First-principles data

a-In–Ga–Zn–O with cation ratio In:Ga:Zn = 10:1:1, Ga atom (bonded to 4 O; 3.58 Å from the defect) at an O vacancy holding one H (charge +1; as H on metal; the missing O was bonded to 3 In; nearest metals In at 1.8 Å, In at 2.2 Å, In at 2.3 Å, In at 3.2 Å and In at 3.6 Å); HSE06 on r²SCAN geometries (remark: such values missed their lab check; a learned potential made the glass; the sign means little, as η is near 1); C_Q(⁷¹Ga): 13.4 MHz
hydroxylated α-Al2O3(0001) termination with 15.3 μ-OH/nm², Zn atom (bonded to 2 Cl, and to 2 O of the surface) of intact adsorbed ZnCl2, coverage = 0.73/nm2; PBEsol ΔSCF on r²SCAN+rVV10 geometries (remark: its lab check passed, but had no case like this; its calibration, in a metal, may not carry over); Zn 2p3/2 core-electron binding energy (CEBE) from the adsorbate-free substrate's vacuum level on a scale anchored to one measured line: 1026.11 eV
the third transition state in the aqueous cleavage of the Si-O bond of SiH2(OSiH3)-OSiH3 (a cluster model of hydrogen silsesquioxane) by H3PO4, 3 further explicit waters, etchant at 1 mol/L, associative path; at this point: Si-O breaks; B3LYP-D4/C-PCM; Si–O distance to the leaving group: 2.364 angstrom; magnitude of the imaginary wavenumber: 44 cm^-1
clean monoclinic HfO2(001) surface, surface Hf atom (bonded to 6 O; 0.9 Å below the adsorbate-free surface's top heavy atom) beside reacted HCl (split into Cl (on Hf) and H (on O)), coverage = 0.95/nm2; r²SCAN ΔSCF on r²SCAN+rVV10 geometries (remark: its lab check passed, but had no case like this; the surface is metastable, as it has a lower form; its calibration, in a metal, may not carry over; other products may be lower; less sure for a transition metal in a compound); Hf 4f7/2 core-electron binding energy (CEBE) from the adsorbate-free substrate's vacuum level on a scale anchored to one measured line: 22.15 eV
HCOOH adsorbed on α-quartz SiO2(0001) with 9.7 geminal silanols per nm², coverage 0.70 per nm², intact; ωB97M-V//r²SCAN+rVV10 (remark: the same calculation in r2SCAN+rVV10 missed its lab check); energy of adsorption, negative when adsorption is favorable: -0.57 eV
a-Ga-Zn-O (cation ratio Ga:Zn = 2:1), O atom (bonded to 2 Ga and 1 Zn; 3.31 Å from the defect) at interstitial H (charge -1; as a hydroxyl; nearest metals Ga at 2.4 Å, Zn at 2.4 Å, Ga at 2.7 Å, Ga at 2.9 Å and Ga at 2.9 Å); r2SCAN (remark: such values missed their lab check; a learned potential made the glass; metals trap two of the electrons, and in HSE06 such forms are almost never as stable as charge +1; includes a lasting rearrangement of the glass); ¹⁷O quadrupolar coupling constant C_Q: 5.68 MHz; EFG asymmetry parameter η: 0.59
Ti substituting for one Rh atom 2.2 Å beneath the stepped Rh(211) surface; rev-vdW-DF2 (remark: this method missed its lab check on pure metals); reaction energy ΔE for host + Ti(s) → Ti-substituted host + Rh(s): -2.73 eV; energy change on moving the impurity to this site from an equivalent site 4.5 Å below the surface: -0.48 eV
HfAuGa (P-6m2), relaxed using the r2SCAN functional; r²SCAN+SOC; ρλ along the a axis at constant λ: 42.1 ×10⁻¹⁶ Ω m²; product of bulk resistivity and electron mean free path for current along c, with constant mean free path: 36.3 ×10⁻¹⁶ Ω m²; ρλ product (constant mean free path, from the direction-averaged conductivity): 40.0 ×10⁻¹⁶ Ω m²